Simulation summary

Q: What does RPBE-D3//r2SCAN+rVV10 give for adsorbed HCl on hydroxylated bixbyite-type Y2O3(111), 3.1 bridging OH/nm² (coverage 0.52 per nm², reacted: split into Cl (on Y) and H (on O), 1 Cl-H bond opened) (remark: not checked against measurements; other products may be lower)?
A: The ΔE_ads, reactive, from the gas phase (exothermic < 0) is -2.49 eV.